HSE06 hybrid DFT predicts that triclinic C18H14ClP in P-1 has a computed E_g^dir of 4.20 eV and a computed band gap including spin-orbit coupling of 4.17 eV.
r2SCAN meta-GGA gives tetragonal Y2Ir5SnSi2 in P4/mbm a 5p orbital population per Sn atom (occupied states) of 2.7, a mean energy of the filled tin 5p states measured from the Fermi level of -4.19 eV, a 3p orbital population per Si atom (occupied states) of 2.7 and a mean energy of the filled silicon 3p states measured from the Fermi level of -5.21 eV.
r2SCAN meta-GGA predicts that rhombohedral Sc4NiCu2Ga in R-3m has a Ni-site V_zz of 0.98 ×10²¹ V/m², a (V_xx − V_yy)/V_zz at the Ni site of 0.00, an unsigned quadrupole coupling constant (QCC) of Ni of 3.84 MHz, a highest-frequency Ni NQR line of 1.92 MHz, a Cu-site V_zz of -0.02 ×10²¹ V/m² and a Ga-site V_zz of -1.47 ×10²¹ V/m².
r2SCAN meta-GGA predicts that tetragonal Mg3PdZn2 in P4/mmm has a color coordinate L* of 92, a CIELAB a* of 4, a CIELAB yellow-blue coordinate b* of 2 and a chroma C* of 4.